Compound; Symmetry; Case; Functional; Surface energy γ [J m-2]
Mn2Cu3Ga; R-3m; (01-15) surface; r2SCAN; 1.7
orthorhombic NiYO3(301) surface; -; -; r2SCAN; 1.6
tetragonal Th2Se3(001) surface; #115; -; r2SCAN; 0.6
cubic Ni3Co20B6(100) surface; #225; -; r2SCAN; 2.7
rhombohedral CoFe2Mn2(11-20) surface; #166; -; r2SCAN; 2.0
orthorhombic SnHgNa2(100) surface; #63; -; r2SCAN; 0.3
hexagonal Zn2Sc(10-11) surface; #194; -; r2SCAN; 1.5
Rb2PbSn; C2/c; (201) surface; r²SCAN+rVV10; 0.3
tetragonal PtRh4RuNb2(100) surface; #139; -; r2SCAN; 2.7
tetragonal BeMn2(111) surface; #140; -; r2SCAN; 2.3
orthorhombic FeMoSi(210) surface; #62; -; r2SCAN; 2.1
hexagonal Co5Si3(0001) surface; #193; -; r2SCAN; 1.8